{"formula": "hydroxylated HfO2(-111) of the monoclinic phase, with 2.3 terminal and 2.3 bridging OH groups per nm²", "case": "reaction OH* + NH3 → NH2* + H2O (surface group's replacement), lateral cell size 1.31 nm²", "xc": "r²SCAN+rVV10", "remark": "not checked against measurements", "adsorption energy before reaction (negative if bound) [eV]": -1.49, "reaction energy (from the separated reactants to the separated products) [eV]": 0.76, "reaction energy (from the separated reactants to the separated products, at the best site found) [eV]": 0.54, "reaction energy (from the separated reactants to the adsorbed products, before desorption) [eV]": -0.14, "desorption energy of the gaseous product [eV]": 0.90}
{"formula": "gas-phase oxidative addition of N2H4 to RuCl4 to form Ru(NH2)2Cl4", "xc": "PBE0-D3(BJ)//ωB97X-D3(BJ)", "remark": "the same calculation in ωB97M-V missed its lab check on activation energies; a ground state's spin is unsure; spin-contaminated", "transition-state enthalpy at 298 K (relative to the separated reactants, triplet path, step 2 of 2) [kJ/mol]": 30.4}
{"formula": "amorphous phase of GeSe", "case": "reaction Ge-Se + NH3 → Ge-NH2 + H-Se of one molecule with one Ge-Se bond, site selected as typical, Ge–Se distance 2.4 Å, first shell of 4 Se for the attacked Ge and 2 Ge for the leaving Se, Ge–Se–Ge = 98°", "xc": "r²SCAN on r²SCAN+rVV10 geometries", "remark": "not checked against measurements; a learned potential made the glass; other bonds change too", "energy of the molecule beside the bond before it reacts (relative to the free gas and the empty glass) [eV]": 0.44}
{"formula": "rhombohedral Bi3SbTe6", "sg": "#166", "case": "substitutional P impurity at the Te site, ordered alloy, 6c site coordinated by 3 Bi (mean distance 3.07 Å), elemental reservoirs", "xc": "DFT-HSE06", "remark": "not checked against measurements", "formation energy with Fermi level in mid gap [eV]": 1.04, "most stable charge with Fermi level in mid gap [e]": -1, "formation energy with Fermi level at valence band top (charge -1) [eV]": 1.40}